| Formula | Symmetry | Case | Theory | Density of electronic states g(E) within roughly 0.4 eV on either side of the Fermi level [states/eV per atom] |
|---|---|---|---|---|
| CuAlTiS4 | #74 | neutral native Ti interstitial (Ti_i), 28-atom simulation cell | HSE06 hybrid DFT | 0.272 |
| Ti8C2N3 | #12 | - | vdW-DF3-opt1 | 0.526 |